Q: What does DFT-r2SCAN give for fluorine hopping between interstitial positions in zirconium diboride in P6/mmm, hexagonal (rate-limiting transition state for 3D diffusion, F adjacent to 2 B)?
A: The vibrational energy ħω of F in the fixed host (lower of two modes across the path) is 42 meV and the vibrational energy ħω of F in the fixed host (higher of two modes across the path) is 83 meV.

Task: estimate the DFT-r2SCAN result for F migration by the interstitial mechanism in Ti2AlN in P63/mmc (at the highest saddle for diffusion in three dimensions, F next to 1 Al and 3 Ti, host N displaced off the lattice sites).
Answer: vibrational energy ħω of F in the fixed host (lowest of three modes) 33 meV, vibrational energy ħω of F in the fixed host (middle of three modes) 44 meV and vibrational energy ħω of F in the fixed host (highest of three modes) 70 meV

Q: What does DFT-r2SCAN give for interstitial F in NbB2 in P6/mmm (most stable site, F next to 1 B) (remark: the real crystal is probably full of vacancies, unlike this ideal one)?
A: The vibrational energy ħω of F in the fixed host (lowest of three modes) is 58 meV, the vibrational energy ħω of F in the fixed host (middle of three modes) is 58 meV and the vibrational energy ħω of F in the fixed host (highest of three modes) is 58 meV.